| Crystal | Space group | Case | Functional | Total magnetic moment per atom [Bohr magnetons per atom] |
|---|---|---|---|---|
| Cu2FeAlO4 | P-3m1 | biaxially strained by +1% in the (10-10) plane | DFT-r2SCAN | 0.62 |